Calculated properties

| formula | case | theory | remark | result |
|---|---|---|---|---|
| the Σ5 (001) twist grain boundary in bcc Mo | - | PBEsol | not checked against measurements | separation work 5.04 J m⁻² |
| hcp Os (30$\bar{3}$2)[1$\bar{2}$10] symmetric tilt grain boundary | - | PBEsol | not checked against measurements | separation work 6.00 J m⁻² |
| hcp Re (22$\bar{4}$1)[1$\bar{1}$00] symmetric tilt grain boundary | - | PBEsol | not checked against measurements; a lower structure may exist; the work of separation may be too high; may not be converged | separation work 5.72 J m⁻² |
| the L12 Al3Sc(111) / 8.1 S atoms per nm² / L12 Al3Sc(111) junction | listed from the bottom up, close-packed rows parallel, the two leads aligned | r2SCAN | this method missed its lab check; an idealized interface | W$_{sep}$,min 0.43 J m⁻² |
| the Σ19 (331)[1-10] symmetric tilt grain boundary in diamond-cubic C | - | HSE06 | not checked against measurements | separation work 8.98 J m⁻² |
| symmetric Σ29 (730) [001] tilt boundary in fcc aluminum | - | RPBE | not checked against measurements | separation work 1.35 J m⁻² |
| the Σ17 (334)[1-10] symmetric tilt grain boundary in fcc Ir | - | PBEsol | not checked against measurements | separation work 4.35 J m⁻² |
| Σ3 (110)/(114) [1$\bar{1}$0] asymmetric tilt GB in bcc Nb | - | r2SCAN | not checked against measurements | separation work 3.69 J m⁻² |
| the hcp Ru(10-10) / 6.9 N atoms per nm² / hcp Ru(10-10) junction | listed from the bottom up, close-packed rows parallel | PBEsol | the same calculation in r2SCAN missed its lab check; an idealized interface | W$_{sep}$,min 4.22 J m⁻² |
| the (-221) twin boundary in monoclinic HfO2 | - | r2SCAN | not checked against measurements; may depend on the cell's size | separation work 1.59 J m⁻² |
| (116)[1$\bar{1}$0] Σ19 symmetric tilt GB in CsCl-structured RhAl | - | PBEsol | not checked against measurements | separation work 4.14 J m⁻² |
| Σ25 (710)[001] symmetric tilt grain boundary in β-Sn | - | r2SCAN | not checked against measurements; r2SCAN puts another bulk phase lower; a lower structure may exist; the cut leaves faces that lie above the crystal's plain ones; may depend on the cell's size; the boundary is a wide layer | separation work 0.73 J m⁻² |
| Rh/Cl/Rh sandwich with fcc (001) leads and an Cl coverage of 6.9 atoms/nm² | lower layer first, close-packed rows parallel | PBEsol | the same calculation in r2SCAN missed its lab check; an idealized interface; the parted faces rebuild | W$_{sep}$,min 1.78 J m⁻² |
| Σ3 (441)/(225) [1$\bar{1}$0] asymmetric tilt GB in bcc Ta | - | PBEsol | not checked against measurements; a lower structure may exist; may depend on the cell's size | separation work 4.61 J m⁻² |
| Σ13 (510)[001] symmetric tilt grain boundary in rock-salt MgO | - | r2SCAN | not checked against measurements | separation work 1.10 J m⁻² |
| the Σ29 (520)[001] symmetric tilt grain boundary in CsCl-type IrAl | - | r2SCAN | not checked against measurements | separation work 3.54 J m⁻² |
| Σ15 (5-12)[11-2] symmetric tilt grain boundary in CsCl-type RuAl | - | RPBE | not checked against measurements | separation work 3.19 J m⁻² |
| Σ29 (730)[001] symmetric tilt grain boundary in diamond-cubic Si | - | PBEsol | not checked against measurements | separation work 2.60 J m⁻² |
| Σ15 (5-12)[11-2] symmetric tilt grain boundary in CsCl-type NiAl | - | r2SCAN | not checked against measurements | separation work 3.45 J m⁻² |
| Σ3 (111)[1-10] symmetric tilt grain boundary in rock-salt HfN | - | PBEsol | not checked against measurements | separation work 5.95 J m⁻² |
| WSi$_{2}$ (C11b), (1 1 12)[1$\bar{1}$0] symmetric tilt grain boundary | - | RPBE | not checked against measurements | separation work 2.40 J m⁻² |
| C54-TiSi$_{2}$(001)/O (3.4 nm⁻²)/C54-TiSi$_{2}$(001) junction | bottom first and top last, parallel alignment of close-packed rows, a-axis shortest, c-axis longest | r2SCAN | this method missed its lab check; an idealized interface; the parted faces rebuild | W$_{sep}$,min 2.51 J m⁻² |
| the Σ3 (552)/(112)[1-10] asymmetric tilt grain boundary in fcc Cu | - | r2SCAN | not checked against measurements | separation work 3.28 J m⁻² |
| Σ59 (7-13)[11-2] symmetric tilt grain boundary in fluorite NiSi2 | - | r2SCAN | not checked against measurements | separation work 1.82 J m⁻² |
| the Σ55 (756)[11-2] symmetric tilt grain boundary in bcc W | - | PBEsol | not checked against measurements | separation work 5.30 J m⁻² |
| the Σ3 (771)/(113)[1-10] asymmetric tilt grain boundary in rock-salt TiN | - | PBEsol | not checked against measurements; the cut leaves faces that lie above the crystal's plain ones | separation work 4.57 J m⁻² |
| hcp Hf (22$\bar{4}$1)[1$\bar{1}$00] symmetric tilt grain boundary | - | RPBE | not checked against measurements; the work of separation may be too high; may not be converged; may depend on the cell's size | separation work 2.92 J m⁻² |
| the Σ7 (41-50) twin boundary in WC-type WC | - | RPBE | not checked against measurements | separation work 4.09 J m⁻² |